Simulation summary

When a N interstitial defect in diamond cubic silicon (charge 0, spin 1/2, about Cs symmetry, nucleus: Si with 4 Si at 2.29 to 2.36 Å, 2.29 Å from the atom with the most spin, mean of 2 alike) is calculated with DD-PBE0 on HSE06 geometries, the spin-up minus spin-down electron count in the atom's Voronoi cell is 0.028 electrons.